First-principles data

Crystal, Symmetry, System, Functional, Remark, Tensile surface stress averaged over directions [N/m]
Y5Si4, Pnma, "(100) surface, ending in Si over 2 Y", DFT (r2SCAN), -, 0.8
In2SnSe, I-42d, "(001) surface, ending in half a plane of In over SnSe", r2SCAN+rVV10, -, 0.5
Sc4TiN4, I4/m, "(101) surface, ending in Sc over N, Sc and N", DFT (r2SCAN), -, 0.5
NiPd5, P4/mmm, "(100) surface, ending in half a plane of Pd over NiPd2", DFT (r2SCAN), -, 1.0
Li7Ge2, Cmmm, "(010) surface, ending in Ge over Li", DFT (r2SCAN), -, -0.1
Ti2FeSi2, "C2/m, no. 12", "(20-1) facet, terminated by Ti over Si, Ti and Si", DFT (r2SCAN), -, 1.2
ordered Sr0.5Ca0.5TiO3, "Pmc2_1, no. 26", "(210) facet, terminated by O over O, O and SrCaTi2", DFT (r2SCAN), -, 0.9
MnSn5Se6, "C2/m, no. 12", "(10-1) facet, terminated by Se over MnSn5Se4", r2SCAN+rVV10, -, 0.0
ScPt2In, Fm-3m, "(100) surface, ending in half a plane of Pt over ScIn", DFT (r2SCAN), -, 1.5
Ti5Si2P2, "Cmce, no. 64", "(100) facet, terminated by P over 2 Ti", DFT (r2SCAN), -, 2.4
TiFePt2, "I4/mmm, no. 139", "(112) facet, terminated by TiFePt2 over TiFePt2", DFT (r2SCAN), -, 2.6
Zr2VMo3, R-3m, "(0001) surface, ending in half a plane of V over Zr", DFT (r2SCAN), -, 1.5
Ca4CoO6, "R-3c, no. 167", "(11-20) facet, terminated by 2 Ca over 2 O", r2SCAN+U, -, 0.3
A15 Zr3Au, -, "(110) facet, terminated by a half layer of Au over Zr", DFT (r2SCAN), -, 1.8
La6SbP2Se3, "C2/m, no. 12", "(001) facet, terminated by a half layer of Sb over La", r2SCAN+rVV10, -, 1.0
LaIr2, Fd-3m, "(100) surface, ending in half a plane of La over 2 Ir", DFT (r2SCAN), -, 1.7
LaMg2Ni2, "C2/m, no. 12", "(001) facet, terminated by Mg over Ni", DFT (r2SCAN), -, 0.6
ScSn2, I41/amd, "(101) surface, ending in Sc over Sn, Sn, Sc and Sn", DFT (r2SCAN), -, 1.7
Mo5Ge3, I4/mcm, "(101) surface, ending in Mo over Ge", DFT (r2SCAN), -, 2.9
FeN2, "Pnnm, no. 58", "(010) facet, terminated by N over Fe", DFT (r2SCAN), -, -3.3
half-Heusler YAuSn, "F-43m, no. 216", "(100) facet, terminated by a half layer of Au over YSn", DFT (r2SCAN), -, 0.2
Zr3P, "P4_2/n, no. 86", "(001) facet, terminated by P (out of ZrP) over Zr (out of ZrP), Zr, Zr, Zr, Zr and ZrP", DFT (r2SCAN), -, 2.2
Ca4Mn2O7, "Cmce, no. 64", "(001) facet, terminated by O over Ca2MnO2", r2SCAN+U, -, 1.7
Cu2HgSnTe2S2, "C2, no. 5", "(001) facet, terminated by a half layer of Hg over Te", r2SCAN+rVV10, -, 0.5
YGa2, "P6/mmm, no. 191", "(10-10) facet, terminated by a half layer of Y over Ga", DFT (r2SCAN), -, 0.6
Ba4Bi3, "I-43d, no. 220", "(100) facet, terminated by a half layer of Bi over 2 Ba", r2SCAN+rVV10, -, -0.1
double perovskite LiSm2OsO6, -, "(001) facet, terminated by a half layer of Sm2O2 over 2 O, LiOs, 2 O, Sm2O2 and 2 O", DFT (r2SCAN), 4f levels left out, 0.8
LaCoAsN, "P4/nmm, no. 129", "(101) facet, terminated by AsN over Co", DFT (r2SCAN), -, -0.9
Y6Ru2In, "Immm, no. 71", "(100) facet, terminated by Y over Y and Y2Ru2In", DFT (r2SCAN), -, 0.3
Tl5Se2I, "I4/mcm, no. 140", "(101) facet, terminated by a half layer of Tl over Se", r2SCAN+rVV10, -, 0.3
Y2PdAu, "P2_1/m, no. 11", "(100) facet, terminated by 2 Y over PdAu", DFT (r2SCAN), -, 0.9
Sr5AgGa2, "I4/mcm, no. 140", "(001) facet, terminated by a half layer of Ag over 2 Sr", DFT (r2SCAN), -, -0.7